| Compound | Space group | System | Method | Remark | Result |
|---|---|---|---|---|---|
| amorphous InGaZnO$_{4}$ | - | O atom (bonded to 1 In and 2 Ga; 3.86 Å from the defect) at an O vacancy (charge +2; the missing O was bonded to 2 In and 1 Zn; nearest metals Zn at 2.1 Å, In at 2.2 Å, In at 2.4 Å, Ga at 3.1 Å and Ga at 3.4 Å) | HSE06 on r2SCAN geometries | such values missed their lab check; a learned potential made the glass | ¹⁷O quadrupolar coupling constant C_Q 5.60 MHz |
| gas-phase ion-pair formation e⁻ + W(CO)5(NCMe) → W(CO)4(NCMe)⁻ + CO⁺ + e⁻ | - | NCMe: acetonitrile | B2GP-PLYP-D3(BJ)//ωB97X-D3(BJ) | not checked against measurements | thermodynamic threshold (T = 0 K) 14.69 eV |
| ZrCuSiP | P4/nmm | r²SCAN geometry | LAK | - | ballistic conductance per unit area across the (001) plane 0.146 ×10¹⁵ S/m²; ballistic conductance per unit area across the (100) plane 0.278 ×10¹⁵ S/m²; ballistic conductance per unit area across the (110) plane 0.246 ×10¹⁵ S/m²; ballistic conductance per unit area across the (101) plane 0.267 ×10¹⁵ S/m²; ballistic conductance per unit area across the (111) plane 0.242 ×10¹⁵ S/m² |
| loss of one H atom from adsorbed AlHF to the Al/Ni-terminated NiAl(110) surface, leaving AlF* and H* | - | - | rev-vdW-DF2 | this method missed its lab check | forward barrier E$_{a}$,fwd, referenced to the adsorbed reactant 0.05 eV |
| decomposition of surface-bound Rh(CH$_{2}$CHCH$_{2}$)$_{3}$ to surface-bound Rh(CH$_{2}$CHCH$_{2}$)$_{2}$(CH$_{2}$CHCH) and H on Rh(111) with 3.8 coadsorbed NH per nm² | - | surface cell area 1.57 nm² | harmonic transition-state theory on optB88-vdW//rev-vdW-DF2 | the same calculation in rev-vdW-DF2 missed its lab check on clean surfaces' barriers; may be too fast, as any rise to the separated fragments isn't counted | log10(k$_{1}$/s⁻¹), forward step, T = 200 °C 4.5; log10(k$_{1}$/s⁻¹), forward step, T = 300 °C 6.1; log10(k$_{1}$/s⁻¹), forward step, T = 400 °C 7.2 |
| Ta (elemental tantalum) | Im-3m | migration of the fluorine interstitial | PBEsol on rescaled r2SCAN geometries | not checked against measurements | migration energy for three-dimensional diffusion excluding zero-point energy 0.43 eV; ZPE-corrected 3D migration barrier (ZPE from r2SCAN) 0.42 eV |
| the gas-phase dissociative ionization e⁻ + InCl2(PH3) → InCl(PH3) + Cl⁺ + 2 e⁻ | - | - | ωB97M-V//ωB97X-D3(BJ) | not checked against measurements | thermodynamic threshold (T = 0 K) 15.12 eV |
| the aqueous reaction HF + H11N5Si3 (SMILES N[Si]1(N)N[SiH2]N[SiH2]N1) → SiF(NH2)2(NHSiH2NHSiH2NH2) | - | undissociated molecules at 1 mol/L in pure water, no explicit solvent | ωB97M-V/SMD//B3LYP-D4 | checked against only a few measurements; the continuum hydrates HF too weakly | Gibbs free energy of reaction at 25 °C -69.5 kJ mol⁻¹; ΔE$_{rxn}$ (electronic) -107.5 kJ mol⁻¹ |
| Ti/1H-WSe$_{2}$ free-standing monolayer with two adjacent top-face Se monovacancies (one Ti atom) | - | as adsorbed, incident from above | r2SCAN+rVV10 | - | electrons lost by Ti according to Bader charge analysis 1.12 e; atomic moment of titanium by Hirshfeld analysis 0.00 μ_B; net spin magnetization 0 μ_B; nearest-neighbor Ti–W distance 2.58 angstrom; nearest-neighbor Ti–Se distance 2.82 angstrom |
| H-covered Ge(111) | - | reaction SiHCl3(g) + H* → SiHCl2* + HCl(g) (exchange with a surface group; the two bonds swap partners) at a surface Ge atom, 1.25 nm² surface cell | transition-state theory on HSE06-D3(BJ)//r2SCAN+rVV10 | not checked against measurements | log₁₀ of the rate of crossing the barrier from the gas, per free site, in s⁻¹, at p = 1 Torr and T = 300 °C -12.0; log₁₀ of the rate of crossing the barrier from the gas, per free site, in s⁻¹, at p = 1 Torr and T = 400 °C -9.9; log₁₀ of the rate of crossing the barrier from the gas, per free site, in s⁻¹, at p = 1 Torr and T = 500 °C -8.3; common logarithm of the rate constant in s⁻¹ for the adsorbed reactant to cross the barrier at 300 °C -4.0; common logarithm of the rate constant in s⁻¹ for the adsorbed reactant to cross the barrier at 400 °C -1.5; common logarithm of the rate constant in s⁻¹ for the adsorbed reactant to cross the barrier at 500 °C 0.3 |
| the reaction Al(C2H5)3F* → Al(C2H5)3* + F* on Al-terminated Al3Ti(110) | - | - | rev-vdW-DF2 | this method missed its lab check; only an estimate, as no saddle converged; a reactant or product has no intact minimum | forward barrier E$_{a}$,fwd, referenced to the adsorbed reactant 0.79 eV |
| perovskite CaTiO$_{3}$ (1 V_Ca + 2 H_i, 8-f.u. supercell) | - | minimum-energy configuration among those sampled, fully optimized, P1 symmetry, a ≤ b ≤ c in pseudocubic notation | r2SCAN+rVV10 | not checked against measurements; the cell is polar, so this may be a frozen ferroelectric's response; includes local shifts around the defects | ionic polarization calculated from formal charges 16.9 μC/cm2 |
| p(2×2)-O/Ir(111) (0.25 ML, fcc hollow) | - | surface O atom (bonded to Ir, and to C and Al of the adsorbate; 0.9 Å above the adsorbate-free surface's top heavy atom) beside reacted AlMeCl2 (split into AlCl2 (on Ir and O) and CH3 (on O)), surface concentration Γ = 0.98 nm⁻² | r2SCAN on r2SCAN+rVV10 geometries | other products may be lower | O Bader charge (ground state) -1.26 e; Q$_{Bader}$ of O (final state, incl. core-hole charge) -0.79 e |
| pair of neutral Cl and Ti atoms in vacuum | - | lowest electronic state found, relative to the separated-atom limit | scalar-relativistic r2SCAN | not checked against measurements; r2SCAN's free Ti atom has a configuration that isn't the lowest in CCSD(T) | energy relative to the separated atoms at R = 1.4 Å 11.51 eV; energy relative to the separated atoms at R = 1.5 Å 5.862 eV; energy relative to the separated atoms at R = 1.6 Å 2.011 eV; energy relative to the separated atoms at R = 1.8 Å -2.283 eV; energy relative to the separated atoms at R = 2 Å -4.173 eV |
| the reaction H2* + I* → HI* + H* on Si-terminated TaSi2(10-12) | - | - | harmonic transition-state theory on RPBE//rev-vdW-DF2 | - | log10 of the backward rate constant in site⁻¹ s⁻¹ at 300 °C and unit coverages 8.2 |
| AuMe3(PMe3) adsorbed on α-cristobalite SiO2(101) with 4.9 single silanols per nm² | - | coverage 0.61 per nm², intact | RPBE-D3//r2SCAN+rVV10 | the same calculation in r2SCAN+rVV10 missed its lab check | adsorption energy E$_{ads}$ (negative = exothermic) -0.91 eV |